First-principles data

hybrid DFT (HSE06) run on AgTlS (space group #129) finished: calculated band gap E_g = 1.3 eV